Br6 Rb2 Sb1 (space group Fm-3m, cubic) by r2SCAN+rVV10 -> real part of the relative permittivity at 633 nm 4.2, absorptive part ε_2 of the complex permittivity for 633 nm light 0.93
Ba1 Bi2 O5 (space group Cmcm, orthorhombic) by r2SCAN -> real part of the relative permittivity at 633 nm 1.7, absorptive part ε_2 of the complex permittivity for 633 nm light 0.80
Au2 Ca3 Ge1 (space group Cmmm, orthorhombic) by r2SCAN -> real part of the relative permittivity at 633 nm -7.4, absorptive part ε_2 of the complex permittivity for 633 nm light 9.3
Hf2 O1 Zr1 (space group Pnna, orthorhombic) by r2SCAN -> real part of the relative permittivity at 633 nm 4.6, absorptive part ε_2 of the complex permittivity for 633 nm light 19
Al5 Zn7 (space group C2/m, monoclinic) by r2SCAN -> real part of the relative permittivity at 633 nm -47, absorptive part ε_2 of the complex permittivity for 633 nm light 27
Y4PtIn (space group F-43m) by r2SCAN -> real part of the relative permittivity at 633 nm 4.1, absorptive part ε_2 of the complex permittivity for 633 nm light 17
Au2 Ca1 La2 (space group P4/mbm, tetragonal) by r2SCAN -> real part of the relative permittivity at 633 nm -8.3, absorptive part ε_2 of the complex permittivity for 633 nm light 12
Ag1 Nb2 Te4 (space group Pm, monoclinic) by r2SCAN+rVV10 -> real part of the relative permittivity at 633 nm 8.7, absorptive part ε_2 of the complex permittivity for 633 nm light 8.0
In1 Sb1 Sn1 (space group P3m1, trigonal) by r2SCAN+rVV10 -> real part of the relative permittivity at 633 nm -28, absorptive part ε_2 of the complex permittivity for 633 nm light 25
Al2 Cu1 Ni3 Ti2 (space group P3m1, trigonal) by r2SCAN -> real part of the relative permittivity at 633 nm 10, absorptive part ε_2 of the complex permittivity for 633 nm light 30
Ge1 Zn1 Zr2 (space group P2_1/m, monoclinic) by r2SCAN -> real part of the relative permittivity at 633 nm 5.3, absorptive part ε_2 of the complex permittivity for 633 nm light 15
Co2MoGa (space group P4/mmm) by r2SCAN -> real part of the relative permittivity at 633 nm 4.9, absorptive part ε_2 of the complex permittivity for 633 nm light 21